First-principles data

Q: What does r2SCAN+rVV10//rev-vdW-DF2 give for CH3C(CH3)NH_ads → CH3C(CH3)N_ads + H_ads on silicon-terminated Mo3Si(110) (remark: the same calculation in rev-vdW-DF2 missed its lab check)?
A: The intrinsic activation energy of the surface step, from the adsorbed reactant is 1.18 eV and the energy of the activated complex relative to the reactant in the gas phase is -0.26 eV.

Q: What does r2SCAN+rVV10 give for the added Cu atom (originally bonded to 3 Cu) carrying 1 CH3COO on Cu(111) surface with an adatom (surface unit cell of 1.37 nm²)?
A: The Bader charge of the Cu atom is 0.35 e, the net Bader charge of all ligands is -0.67 e, the Cu atom outward displacement is -0.01 Å, the shortest copper–surface bond length is 2.36 Å and the residual coordination number of the Cu atom to the surface is 3.

Q: What does r2SCAN + a Boltzmann size-effect model give for Au2Si2Y (space group I4/mmm, tetragonal) (monocrystalline with (001) top facet, current flow along [100], zero surface specularity) (remark: not checked against measurements; its bulk resistivity comes from a calculation that missed its lab check)?
A: The thin-film resistivity at 295 K and 5 nm thickness is 29.5 micro-ohm cm, the thin-film resistivity at 295 K and 10 nm thickness is 24.5 micro-ohm cm and the thin-film resistivity at 295 K and 20 nm thickness is 21.6 micro-ohm cm.

Task: estimate the HSE06 on r2SCAN geometries result for interstitially incorporated Al in amorphous Ta3N5 (charge +3, Fermi level at the gap centre, ⟨lowest-energy site⟩ averaged over the simulation cells) (remark: not checked against measurements; a learned potential made the glass).
Answer: E_sol vs. isolated Al atom -7.57 eV

Q: What does r2SCAN+rVV10 give for vacancy-compensated antipolar Pbca-HfO2 (12.5 cation% Gd, 6.25 cation% Ti, 3.12% of O sites vacant) (unstressed, disorder represented by a single Hf26Gd4Ti2O62 quasirandom cell) (remark: not checked against measurements; the polar phase is strongly distorted)?
A: The energy above the polar orthorhombic phase (Pca2_1) is -14.2 meV per formula unit.

Task: estimate the r2SCAN + spin-orbit coupling + a Boltzmann size-effect model result for L21 MgNi2Sn (single-crystalline, specularity parameter p = 0, average over crystal orientations) (remark: not checked against measurements; its bulk resistivity comes from a calculation that missed its lab check).
Answer: resistivity of a 5 nm wide square wire at 295 K 26.3 micro-ohm cm, resistivity of a 10 nm wide square wire at 295 K 17.8 micro-ohm cm, resistivity of a 20 nm wide square wire at 295 K 13.3 micro-ohm cm and resistivity of a 50 nm wide square wire at 295 K 10.5 micro-ohm cm

Task: estimate the transition-state theory on optB88-vdW//r2SCAN+rVV10 result for the reaction N-H* + Hf(NO3)4 → N-Hf(NO3)3* + HNO3 on AlN(0001) surface terminated by NH2 on three quarters of the top Al and by NH3 on the remaining quarter (10 Pa gas pressure, 1.00 nm² cell) (remark: r2SCAN+rVV10 missed its lab check on sticking probabilities; a higher saddle may lie on the way; an upper limit; the adsorbed molecule has a nearly broken bond; the polar slab has an unscreened field).
Answer: E_a(from adsorbed state, 250 °C) in the Arrhenius rate law 1.69 eV and log10 of the forward rate constant from the adsorbed state (s⁻¹) at 250 °C -2.7

Task: estimate the rev-vdW-DF2 result for α-aluminium hydride (remark: not checked against measurements).
Answer: ΔG_f(200 °C) from Al(s) and H2(g, 1 bar), harmonic approximation 0.206 eV per atom, ΔG_f(300 °C) from Al(s) and H2(g, 1 bar), harmonic approximation 0.259 eV per atom and ΔG_f(400 °C) from Al(s) and H2(g, 1 bar), harmonic approximation 0.312 eV per atom

Task: estimate the PBEsol result for the band of the O-H stretch of OH bonded to Al (one mode per cell) at the reacting site before the step O-H* + SiMe3(NMe2) → O-SiMe3* + HNMe2 on amorphous Al2O3 with 7.2 OH per nm² (1.1 nm² cell) (remark: such values missed their lab check in r2SCAN+rVV10; one small patch, and a learned potential made the glass).
Answer: vibrational frequency in the harmonic approximation 3791 cm⁻¹

Q: What does r2SCAN+rVV10 give for layered hexagonal (held flat) AlN with Sc on 41.7% of the cation sites (stress-free, one quasi-random Al28Sc20N48 cell)?
A: The effective CN of Al is 4.6, the average bond length l_av of Al is 1.985 Å, the effective CN of Sc is 4.8, the average bond length l_av of Sc is 2.115 Å, the effective CN of N is 4.6 and the average bond length l_av of N is 2.032 Å.

Q: What does r2SCAN+rVV10 give for tetragonal (P42/nmc) ZrO2 with Gd on 12.5% of the cation sites and Ta on 12.5% of the cation sites (stress-free, one quasi-random Zr24Gd4Ta4O64 cell) (remark: not checked against measurements)?
A: The Hill-averaged bulk modulus is 197 GPa and the shear modulus G (VRH) is 63 GPa.

Task: estimate the r²SCAN result for O at a substitutional site in cubic diamond (carbon) (energetically preferred configuration in each charge state).
Answer: minimum principal component of the elastic dipole tensor, charge state -1, Fermi level at the valence band maximum (positive for expansion) -3.6 eV, intermediate principal value of the elastic dipole tensor (positive = expansive) for charge state -1, Fermi level at the VBM 17.6 eV and P_max(q = -1, E_F = E_VBM), largest eigenvalue of the elastic dipole tensor (positive = expansion) 27.4 eV

Q: What does RPBE//rev-vdW-DF2 give for B2Ta3 (space group P4/mbm, tetragonal) (remark: not checked against measurements)?
A: The enthalpy of formation is -0.67 eV per atom.

Q: What does rev-vdW-DF2 give for interstitial O in the subsurface of Al/Ir-terminated IrAl(110) (O: 2.0 at./nm², strongest-binding site 2.15–4.3 Å deep) (remark: a whole plane shifted sideways, so it may depend on the slab's size)?
A: The wavenumber ν̃ of the lowest of three localised oxygen vibrations in a static lattice is 415 cm⁻¹, the second lowest of the three O normal-mode frequencies in a rigid host is 509 cm⁻¹ and the O local vibrational mode (LVM) frequency, highest of three, host frozen is 666 cm⁻¹.

Q: What does PBEsol give for Ir_3 cluster on monolayer MoS2 (lowest-energy structure found, unreacted with the surface) (remark: the same calculation in r2SCAN+rVV10 missed its lab check; rests on an intact structure that is metastable against reacting with the surface)?
A: The energy gain per atom on clustering of isolated adatoms (positive if clustering is favorable) is 0.98 eV, the energy cost of splitting off one atom as an isolated adatom is 1.58 eV, the formation energy per atom relative to the bulk metal is 3.31 eV and the binding energy per atom relative to free atoms (positive = bound) is 5.06 eV.

Q: What does LDA give for perovskite SrTiO3 with 3 Ba for Sr in 4 formula units (lowest arrangement found, (001) film at +2% biaxial strain, space group Pmm2, pseudocubic axes a ≤ b, single domain at 0 K and fixed strain) (remark: the same calculation in r2SCAN+rVV10 missed its lab check; for one orientation of the dopants; the cell is polar, so this may be a frozen ferroelectric's response; omits the quantum motion that keeps real SrTiO3 non-polar)?
A: The average static dielectric constant is 62.5, the total (electronic + ionic) out-of-plane dielectric constant is 98.8, the zero-frequency relative permittivity along a is 44.4, the static ε_r along b is 44.4 and the c-axis static dielectric constant is 98.8.

Task: estimate the r2SCAN+rVV10 result for the etch step *Hf + *OH + HF(g) + HF(g) → *Hf-F + HF(g) + H2O(g) (HF turning OH into H2O, with a second HF as the proton's relay) on hydroxylated monoclinic HfO2(-111), with 2.3 terminal OH, 2.3 bridging OH and 2.3 H2O per nm² (1.31 nm² cell) (remark: not checked against measurements; the product is barely a minimum).
Answer: energy of the adsorbed products relative to the separated reactants, before desorption -2.44 eV

Q: What does r2SCAN+rVV10 give for a free-standing (101) slab of tetragonal (P42/nmc) ZrO2 with 5 cation layers (+3% biaxially strained bare slab, indexed to a 3.6 × 3.6 × 5.2 Å cell) (remark: not checked against measurements; it may have no barrier to the lower form; only metastable)?
A: The average bond length in cation layer 1 from the surface (averaged over both surfaces) is 2.128 Å, the average bond length in cation layer 2 from the surface (averaged over both surfaces) is 2.145 Å and the average bond length in cation layer 3 from the surface (averaged over both surfaces) is 2.150 Å.

Q: What does scalar-relativistic MP2 give for an isolated Fe⁰–Cs⁰ atom pair (head-on impact, CM-frame energies, lowest electronic state obtained) (remark: not checked against measurements; far from CCSD(T), as second order isn't enough)?
A: The distance of closest approach at 10 eV is 1.574 Å and the distance of closest approach at 30 eV is 1.359 Å.

Task: estimate the HSE06-D3(BJ)//r2SCAN+rVV10 with a CCSD(T) cluster correction result for the reaction B(CH3)3(g) → B(CH3)2* + CH3* (dissociative adsorption) at two bonded surface atoms (bare Si and bare Si) on otherwise H-covered Si(110) (1.25 nm² cell) (remark: r2SCAN+rVV10 missed its lab check on barriers).
Answer: activation barrier from the adsorbed state 0.31 eV, apparent activation energy (TS relative to the separated reactants) -0.06 eV, reverse barrier 1.96 eV and overall energy barrier (largest rise from any state to a later one) 0.31 eV

Task: estimate the r2SCAN ΔSCF on HSE06 geometries result for a Si atom (bonded to 4 N at 1.71 to 1.77 Å; 5.1 Å into the amorphous Si3N4 from the interface at the N face (000-1) of Al0.25Ga0.75N) in a stack of Si3N4/Al0.25Ga0.75N system (polar Al0.25Ga0.75N orientations) (remark: atoms' shifts narrowly missed their lab check; one small model of the interface; the frozen core made Si's shifts 12% too large in test molecules).
Answer: ΔE_B(Si 2p) referenced to the average line position inside the a-Si3N4 layer 0.02 eV

Task: estimate the harmonic transition-state theory on optB88-vdW//rev-vdW-DF2 result for the reaction NbI5* + SiCl3* → NbI4* + SiCl3I* on Si-terminated NbSi2(10-12) (remark: the same calculation in rev-vdW-DF2 missed its lab check on barriers; the surface itself rearranges; further bonds break past the saddle).
Answer: 300 °C reverse rate constant per site at unit coverages, log10(k/s⁻¹) 7.2

Task: estimate the rev-vdW-DF2 result for indium–nitrogen-vacancy complex, with indium on the boron sublattice, in a free-standing hexagonal BN monolayer (remark: such values missed their lab check).
Answer: donor level (+/0) above E_v 0.88 eV, ε(+1/0) vs. vacuum -5.09 eV, acceptor level (0/-) above E_v 2.51 eV and ε(0/-1) vs. vacuum -3.46 eV

Task: estimate the HSE06 ΔSCF on r2SCAN+rVV10 geometries result for a C atom (in C6H18HfN3; bonded to 3 H and N; one of 6 alike) of the adsorbed product of the step Ge-H* + Hf(NMe2)4 → Ge-Hf(NMe2)3* + HNMe2 on H/Ge(100)-(2×1) (1 ML, one H per dimer atom) (surface coverage 0.78 nm⁻²) (remark: its lab check passed, but had no case like this; the product may have lower forms).
Answer: C 1s XPS peak position on a binding-energy scale zeroed at the adsorbate-free surface's vacuum level and calibrated with one measured line 290.89 eV

Task: estimate the HSE06 on r2SCAN geometries result for an H atom (neighbours Zn at 1.74 Å (which has 3 O), In at 1.79 Å (4 O); nearest O at 2.54 and 2.85 Å) at an O vacancy holding one H (charge +1; as H on metal; the missing O was bonded to 2 In and 2 Zn; nearest metals In at 1.9 Å, Zn at 1.9 Å, In at 2.4 Å, Zn at 2.4 Å and Zn at 3.7 Å) in amorphous InGaZnO_x (In/Ga/Zn molar ratio 2/1/3) (remark: such values missed their lab check, which had only other elements; a learned potential made the glass).
Answer: ²H quadrupole coupling C_Q (eQV_zz/h) 0.063 MHz and EFG tensor asymmetry 0.34

Q: What does r2SCAN+rVV10 give for polar orthorhombic (Pca21) Hf0.25Zr0.75O2 with uncompensated vacancies on 4.69% of the O sites (stress-free, one quasi-random Zr24Hf8O61 cell) (remark: not checked against measurements)?
A: The lattice parameter a is 5.258 Å, the lattice constant b is 5.054 Å and the cell length c is 5.043 Å.

Q: What does HSE06 ΔSCF on r2SCAN+rVV10 geometries give for an N atom (in C6H19GaN3; bonded to H, 2 C and Ga; donating an H bond to O) of reacted Ga(NMe2)3 (turned into C6H19GaN3 (with H from the slab, on O)) on (101) surface of α-cristobalite SiO2 with a single-silanol density of 4.9 nm⁻² (surface coverage 0.61 nm⁻²) (remark: not checked against measurements; other products may be lower)?
A: The core-level N 1s binding-energy shift (relative to N bonded to 2 C and Ga in gaseous Ga(NMe2)3) is 2.94 eV.

Task: estimate the rev-vdW-DF2 result for the reaction Rh(cod)(Cp)* → Rh(cyclo[CH2CH2CHCHCH2CHCHCH])(Cp)* + H* on Rh(211) (cod: 1,5-cyclooctadiene).
Answer: stretched C-H bond length in the TS geometry (bond breaking) 1.50 Å, abs(ν_imag) at the TS, rigid slab 913 cm⁻¹, q_Bader(ads) at the TS -0.19 e and zero-point vibrational energy correction to the forward reaction barrier -0.15 eV

Task: estimate the B3LYP-D4/C-PCM result for the third transition state in the aqueous cleavage of the Si-N bond of Si(NH2)2(OH)-NHSiH3 (a cluster model of silicon nitride) by water (helped by ethylenediamine) (3 further explicit waters, etchant at 1 mol/L, associative path; at this point: 2 H transfers).
Answer: silicon–nitrogen separation along the bond to the leaving group 1.905 Å and imaginary frequency magnitude 899 cm⁻¹

Task: estimate the a collision-limit estimate on PBE0-D3(BJ) result for the gas-phase reaction GaH3 → GaH2 + H (remark: not checked against measurements).
Answer: upper-bound log10 k(p→∞) at 200 °C, with k in s⁻¹ -18.8, upper-bound log10 k(p→∞) at 300 °C, with k in s⁻¹ -12.5 and upper-bound log10 k(p→∞) at 400 °C, with k in s⁻¹ -8.1

Task: estimate the HSE06 result for the C_S + V_S pair on opposite faces of a free-standing 2H-WS2 monolayer (remark: not checked against measurements).
Answer: E_bind (positive = bound) for neutral defects 1.28 eV

Q: What does r2SCAN+rVV10 give for Al (single atom) / free-standing pristine 1L 1T-PtS2 (where the adatom comes to rest)?
A: The Bader partial charge of aluminum is 1.32 e, the Hirshfeld moment on Al is 0.56 μB, the total magnetisation is 1 μB and the minimum Al–S distance is 2.44 Å.